{"formula": "an isolated pair of neutral Mn and Pd atoms", "case": "lowest electronic state found, head-on collision, by centre-of-mass energy", "xc": "scalar-relativistic MP2", "remark": "not checked against measurements", "distance of closest approach (at 1 eV) [Å]": 1.820, "distance of closest approach (at 30 eV) [Å]": 1.270, "distance of closest approach (at 100 eV) [Å]": 1.028, "distance of closest approach (at 300 eV) [Å]": 0.810, "distance of closest approach (at 1000 eV) [Å]": 0.602, "distance of closest approach (at 3000 eV) [Å]": 0.4228}
{"formula": "isolated Ru⁰–Re⁰ atom pair", "case": "lowest electronic state found, head-on collision, by centre-of-mass energy", "xc": "scalar-relativistic PBE0", "remark": "not checked against measurements; lacks spin-orbit coupling, which matters here", "distance of closest approach (at 1 eV) [Å]": 1.708, "distance of closest approach (at 3 eV) [Å]": 1.651, "distance of closest approach (at 10 eV) [Å]": 1.531, "distance of closest approach (at 30 eV) [Å]": 1.371, "distance of closest approach (at 100 eV) [Å]": 1.158}
{"formula": "an isolated pair of neutral Ba and Hf atoms", "case": "lowest electronic state found, head-on collision, by centre-of-mass energy", "xc": "scalar-relativistic r2SCAN", "remark": "not checked against measurements; lacks spin-orbit coupling, which matters here", "distance of closest approach (at 1 eV) [Å]": 2.217, "distance of closest approach (at 3 eV) [Å]": 2.076, "distance of closest approach (at 10 eV) [Å]": 1.835, "distance of closest approach (at 30 eV) [Å]": 1.572, "distance of closest approach (at 100 eV) [Å]": 1.271, "distance of closest approach (at 300 eV) [Å]": 1.005}
{"formula": "an isolated pair of neutral Al and Cu atoms", "case": "lowest electronic state found, head-on collision, by centre-of-mass energy", "xc": "scalar-relativistic LDA", "remark": "not checked against measurements", "distance of closest approach (at 1 eV) [Å]": 1.610, "distance of closest approach (at 3 eV) [Å]": 1.522, "distance of closest approach (at 10 eV) [Å]": 1.341, "distance of closest approach (at 30 eV) [Å]": 1.115, "distance of closest approach (at 100 eV) [Å]": 0.874, "distance of closest approach (at 300 eV) [Å]": 0.668}
{"formula": "isolated Nb⁰–Ir⁰ atom pair", "case": "lowest electronic state found, head-on collision, by centre-of-mass energy", "xc": "scalar-relativistic MP2", "remark": "not checked against measurements; lacks spin-orbit coupling, which matters here", "distance of closest approach (at 30 eV) [Å]": 1.364, "distance of closest approach (at 100 eV) [Å]": 1.157}
{"formula": "isolated As⁰–Re⁰ atom pair", "case": "lowest electronic state found, head-on collision, by centre-of-mass energy", "xc": "scalar-relativistic r2SCAN", "remark": "not checked against measurements; lacks spin-orbit coupling, which matters here", "distance of closest approach (at 1 eV) [Å]": 1.780, "distance of closest approach (at 3 eV) [Å]": 1.716, "distance of closest approach (at 10 eV) [Å]": 1.585, "distance of closest approach (at 30 eV) [Å]": 1.399, "distance of closest approach (at 100 eV) [Å]": 1.139, "distance of closest approach (at 300 eV) [Å]": 0.902}
{"formula": "isolated Ti⁰–Mo⁰ atom pair", "case": "lowest electronic state found, head-on collision, by centre-of-mass energy", "xc": "scalar-relativistic PBE0", "remark": "not checked against measurements", "distance of closest approach (at 1 eV) [Å]": 1.591, "distance of closest approach (at 3 eV) [Å]": 1.523, "distance of closest approach (at 10 eV) [Å]": 1.389, "distance of closest approach (at 30 eV) [Å]": 1.223, "distance of closest approach (at 100 eV) [Å]": 1.003, "distance of closest approach (at 300 eV) [Å]": 0.799}
{"formula": "isolated Pd⁰–Ta⁰ atom pair", "case": "lowest electronic state found, head-on collision, by centre-of-mass energy", "xc": "scalar-relativistic r2SCAN", "remark": "not checked against measurements; lacks spin-orbit coupling, which matters here", "distance of closest approach (at 1 eV) [Å]": 1.779, "distance of closest approach (at 3 eV) [Å]": 1.714, "distance of closest approach (at 10 eV) [Å]": 1.580, "distance of closest approach (at 30 eV) [Å]": 1.401, "distance of closest approach (at 100 eV) [Å]": 1.168}
{"formula": "an isolated pair of neutral K and Pt atoms", "case": "lowest electronic state found, head-on collision, by centre-of-mass energy", "xc": "scalar-relativistic MP2", "remark": "not checked against measurements; lacks spin-orbit coupling, which matters here", "distance of closest approach (at 1 eV) [Å]": 1.797, "distance of closest approach (at 3 eV) [Å]": 1.705, "distance of closest approach (at 10 eV) [Å]": 1.536, "distance of closest approach (at 30 eV) [Å]": 1.332, "distance of closest approach (at 100 eV) [Å]": 1.077}
{"formula": "isolated Sc⁰–Rb⁰ atom pair", "case": "lowest electronic state found, head-on collision, by centre-of-mass energy", "xc": "scalar-relativistic Hartree-Fock", "remark": "not checked against measurements", "distance of closest approach (at 1 eV) [Å]": 2.975, "distance of closest approach (at 3 eV) [Å]": 2.339, "distance of closest approach (at 10 eV) [Å]": 1.826, "distance of closest approach (at 30 eV) [Å]": 1.461, "distance of closest approach (at 100 eV) [Å]": 1.096, "distance of closest approach (at 300 eV) [Å]": 0.820}
{"formula": "isolated Al⁰–Ti⁰ atom pair", "case": "lowest electronic state found, head-on collision, by centre-of-mass energy", "xc": "scalar-relativistic CCSD(T)", "remark": "not checked against measurements", "distance of closest approach (at 1 eV) [Å]": 1.971, "distance of closest approach (at 3 eV) [Å]": 1.756, "distance of closest approach (at 10 eV) [Å]": 1.465, "distance of closest approach (at 100 eV) [Å]": 0.922, "distance of closest approach (at 300 eV) [Å]": 0.650, "distance of closest approach (at 1000 eV) [Å]": 0.4283}
{"formula": "isolated S⁰–Ba⁰ atom pair", "case": "lowest electronic state found, head-on collision, by centre-of-mass energy", "xc": "scalar-relativistic CCSD(T)", "remark": "not checked against measurements", "distance of closest approach (at 1000 eV) [Å]": 0.586}
{"formula": "isolated In⁰–Xe⁰ atom pair", "case": "lowest electronic state found, head-on collision, by centre-of-mass energy", "xc": "scalar-relativistic r2SCAN", "remark": "not checked against measurements", "distance of closest approach (at 1000 eV) [Å]": 0.738, "distance of closest approach (at 3000 eV) [Å]": 0.531}
{"formula": "isolated Xe⁰–Au⁰ atom pair", "case": "lowest electronic state found, head-on collision, by centre-of-mass energy", "xc": "scalar-relativistic MP2", "remark": "not checked against measurements", "distance of closest approach (at 1 eV) [Å]": 2.300, "distance of closest approach (at 3 eV) [Å]": 2.087, "distance of closest approach (at 10 eV) [Å]": 1.828, "distance of closest approach (at 30 eV) [Å]": 1.575, "distance of closest approach (at 100 eV) [Å]": 1.290, "distance of closest approach (at 300 eV) [Å]": 1.041}
{"formula": "isolated Al⁰–K⁰ atom pair", "case": "lowest electronic state found, head-on collision, by centre-of-mass energy", "xc": "scalar-relativistic MP2", "remark": "not checked against measurements", "distance of closest approach (at 1 eV) [Å]": 2.322, "distance of closest approach (at 3 eV) [Å]": 1.990, "distance of closest approach (at 10 eV) [Å]": 1.578, "distance of closest approach (at 30 eV) [Å]": 1.258, "distance of closest approach (at 100 eV) [Å]": 0.938, "distance of closest approach (at 300 eV) [Å]": 0.643}
{"formula": "an isolated pair of neutral Fe and Ni atoms", "case": "lowest electronic state found, head-on collision, by centre-of-mass energy", "xc": "scalar-relativistic r2SCAN", "remark": "not checked against measurements", "distance of closest approach (at 1000 eV) [Å]": 0.521, "distance of closest approach (at 3000 eV) [Å]": 0.3694}
{"formula": "an isolated pair of neutral Ne and Cs atoms", "case": "lowest electronic state found, head-on collision, by centre-of-mass energy", "xc": "scalar-relativistic ωB97M-V", "remark": "not checked against measurements", "distance of closest approach (at 1000 eV) [Å]": 0.510}
{"formula": "isolated Ni⁰–Lu⁰ atom pair", "case": "lowest electronic state found, head-on collision, by centre-of-mass energy", "xc": "scalar-relativistic Hartree-Fock", "remark": "not checked against measurements", "distance of closest approach (at 10 eV) [Å]": 1.602, "distance of closest approach (at 30 eV) [Å]": 1.314, "distance of closest approach (at 100 eV) [Å]": 1.056, "distance of closest approach (at 300 eV) [Å]": 0.843, "distance of closest approach (at 1000 eV) [Å]": 0.639, "distance of closest approach (at 3000 eV) [Å]": 0.4648}
{"formula": "isolated Al⁰–Mn⁰ atom pair", "case": "lowest electronic state found, head-on collision, by centre-of-mass energy", "xc": "scalar-relativistic CCSD(T)", "remark": "not checked against measurements; less sure, as one determinant describes the pair poorly", "distance of closest approach (at 30 eV) [Å]": 1.166}
{"formula": "isolated K⁰–Rh⁰ atom pair", "case": "lowest electronic state found, head-on collision, by centre-of-mass energy", "xc": "scalar-relativistic r2SCAN", "remark": "not checked against measurements", "distance of closest approach (at 1 eV) [Å]": 1.802, "distance of closest approach (at 3 eV) [Å]": 1.677, "distance of closest approach (at 10 eV) [Å]": 1.492, "distance of closest approach (at 30 eV) [Å]": 1.279, "distance of closest approach (at 100 eV) [Å]": 1.022, "distance of closest approach (at 300 eV) [Å]": 0.803}
{"formula": "an isolated pair of neutral Zr and Nb atoms", "case": "lowest electronic state found, head-on collision, by centre-of-mass energy", "xc": "scalar-relativistic LDA", "remark": "not checked against measurements", "distance of closest approach (at 1000 eV) [Å]": 0.655, "distance of closest approach (at 3000 eV) [Å]": 0.4675}
{"formula": "isolated P⁰–Nb⁰ atom pair", "case": "lowest electronic state found, head-on collision, by centre-of-mass energy", "xc": "scalar-relativistic r2SCAN", "remark": "not checked against measurements", "distance of closest approach (at 1 eV) [Å]": 1.686, "distance of closest approach (at 3 eV) [Å]": 1.628, "distance of closest approach (at 10 eV) [Å]": 1.490, "distance of closest approach (at 30 eV) [Å]": 1.281, "distance of closest approach (at 100 eV) [Å]": 1.022, "distance of closest approach (at 300 eV) [Å]": 0.771}
{"formula": "isolated Cd⁰–Cs⁰ atom pair", "case": "lowest electronic state found, head-on collision, by centre-of-mass energy", "xc": "scalar-relativistic MP2", "remark": "not checked against measurements", "distance of closest approach (at 1 eV) [Å]": 2.834, "distance of closest approach (at 3 eV) [Å]": 2.401, "distance of closest approach (at 10 eV) [Å]": 1.943, "distance of closest approach (at 30 eV) [Å]": 1.593, "distance of closest approach (at 100 eV) [Å]": 1.262, "distance of closest approach (at 300 eV) [Å]": 1.003}
{"formula": "isolated He⁰–Ni⁰ atom pair", "case": "lowest electronic state found, head-on collision, by centre-of-mass energy", "xc": "scalar-relativistic r2SCAN", "remark": "not checked against measurements", "distance of closest approach (at 1000 eV) [Å]": 0.2213, "distance of closest approach (at 3000 eV) [Å]": 0.1218}
{"formula": "an isolated pair of neutral Rb atoms", "case": "lowest electronic state found, head-on collision, by centre-of-mass energy", "xc": "scalar-relativistic PBE0", "remark": "not checked against measurements", "distance of closest approach (at 1 eV) [Å]": 2.673, "distance of closest approach (at 3 eV) [Å]": 2.310, "distance of closest approach (at 10 eV) [Å]": 1.918, "distance of closest approach (at 30 eV) [Å]": 1.568, "distance of closest approach (at 100 eV) [Å]": 1.197, "distance of closest approach (at 300 eV) [Å]": 0.892}
{"formula": "isolated Ta⁰–W⁰ atom pair", "case": "lowest electronic state found, head-on collision, by centre-of-mass energy", "xc": "scalar-relativistic r2SCAN", "remark": "not checked against measurements", "distance of closest approach (at 300 eV) [Å]": 0.972, "distance of closest approach (at 1000 eV) [Å]": 0.753, "distance of closest approach (at 3000 eV) [Å]": 0.575}
{"formula": "isolated Li⁰–Tc⁰ atom pair", "case": "lowest electronic state found, head-on collision, by centre-of-mass energy", "xc": "scalar-relativistic LDA", "remark": "not checked against measurements", "distance of closest approach (at 1 eV) [Å]": 1.564, "distance of closest approach (at 3 eV) [Å]": 1.385, "distance of closest approach (at 10 eV) [Å]": 1.153, "distance of closest approach (at 30 eV) [Å]": 0.942, "distance of closest approach (at 100 eV) [Å]": 0.700, "distance of closest approach (at 300 eV) [Å]": 0.498}
{"formula": "an isolated pair of neutral P and Se atoms", "case": "lowest electronic state found, head-on collision, by centre-of-mass energy", "xc": "scalar-relativistic Hartree-Fock", "remark": "not checked against measurements", "distance of closest approach (at 1000 eV) [Å]": 0.507, "distance of closest approach (at 3000 eV) [Å]": 0.3324}
{"formula": "an isolated pair of neutral Al and Hg atoms", "case": "lowest electronic state found, head-on collision, by centre-of-mass energy", "xc": "scalar-relativistic ωB97M-V", "remark": "not checked against measurements", "distance of closest approach (at 1000 eV) [Å]": 0.572, "distance of closest approach (at 3000 eV) [Å]": 0.3977}
{"formula": "isolated P⁰–Rh⁰ atom pair", "case": "lowest electronic state found, head-on collision, by centre-of-mass energy", "xc": "scalar-relativistic LDA", "remark": "not checked against measurements", "distance of closest approach (at 1 eV) [Å]": 1.522, "distance of closest approach (at 3 eV) [Å]": 1.478, "distance of closest approach (at 10 eV) [Å]": 1.371, "distance of closest approach (at 30 eV) [Å]": 1.211, "distance of closest approach (at 100 eV) [Å]": 0.990, "distance of closest approach (at 300 eV) [Å]": 0.774}
{"formula": "isolated Br⁰–Ta⁰ atom pair", "case": "lowest electronic state found, head-on collision, by centre-of-mass energy", "xc": "scalar-relativistic LDA", "remark": "not checked against measurements; lacks spin-orbit coupling, which matters here", "distance of closest approach (at 1 eV) [Å]": 1.790, "distance of closest approach (at 3 eV) [Å]": 1.733, "distance of closest approach (at 10 eV) [Å]": 1.604, "distance of closest approach (at 30 eV) [Å]": 1.414, "distance of closest approach (at 100 eV) [Å]": 1.156}
{"formula": "isolated O⁰–In⁰ atom pair", "case": "lowest electronic state found, head-on collision, by centre-of-mass energy", "xc": "scalar-relativistic r2SCAN", "remark": "not checked against measurements", "distance of closest approach (at 1 eV) [Å]": 1.475, "distance of closest approach (at 3 eV) [Å]": 1.423, "distance of closest approach (at 10 eV) [Å]": 1.304, "distance of closest approach (at 30 eV) [Å]": 1.134, "distance of closest approach (at 100 eV) [Å]": 0.891, "distance of closest approach (at 300 eV) [Å]": 0.671}